Simulation summary

Crystal	Space group	Method	Elastic stiffness constant C44 [GPa]	Elastic stiffness constant C55 [GPa]	Elastic stiffness constant C66 [GPa]	Elastic stiffness constant C15 [GPa]	Elastic stiffness constant C25 [GPa]	Elastic stiffness constant C35 [GPa]
AuKN₁₂	C2/c, monoclinic	DFT (r2SCAN)	5.2	8.4	8.0	6.9	2.2	0.3